According to HISS, F on O's site in amorphous In-Ga-Zn oxide (In:Ga:Zn = 5:1:3) (remark: a learned potential made the glass; not checked against measurements; a lower hop is often missed; one hop doesn't show how mobile it is) has a site-to-site σ of the lowest single-hop barrier, F moving in charge state +1 of 0.55 eV.
At the HISS level, a doubly H-occupied O vacancy in amorphous gallium zinc oxide (Ga/Zn = 1/5) (remark: a learned potential made the glass; not checked against measurements) shows a scatter across sites (one standard deviation) of the lowest single-hop barrier to association of two cation-bound H atoms into H2 in charge state 0 of 0.40 eV.